{"compound": "ordered CuGa0.5In1.5", "space_group": "P-4m2, #115", "method": "r2SCAN+rVV10", "density of states within about 0.2 eV of the Fermi level [states/eV per atom]": 0.314}
{"compound": "HfAuZn2", "space_group": "F-43m, #216", "method": "LDA", "remark": "without LO-TO splitting", "top optical phonon [cm-1]": 166}